Within transition-state theory on HSE06-D3(BJ)//r2SCAN+rVV10, diethylzinc adsorbed on a full inhibitor layer of (dimethylamino)trimethylsilane (bound by SiMe3(NMe2) + H* → SiC3H9* + C2H7N; 2.8 per nm²), less one molecule per cell, on amorphous SiO₂ surface with an OH density of 4.1 nm⁻² (1.45 nm² supercell, gas pressure 10 Pa) (remark: not checked against measurements; one patch of a glass that a learned potential made; the slab has a lower form; with estimated vibrations) is found to have a log10(equilibrium coverage) of the molecularly adsorbed species at 250 °C, as a fraction of sites and with reactions neglected of -6.3. Tetraisopropoxohafnium adsorbed on amorphous Al₂O₃ surface with an OH density of 7.2 nm⁻² (2.22 nm² supercell, gas pressure 10 Pa) was studied in transition-state theory on rev-vdW-DF2//r2SCAN+rVV10 (remark: not checked against measurements; includes a surface proton's move; one patch of a glass that a learned potential made; the slab has a lower form), where its log10(equilibrium coverage) of the molecularly adsorbed species at 250 °C, as a fraction of sites and with reactions neglected equals 0.0.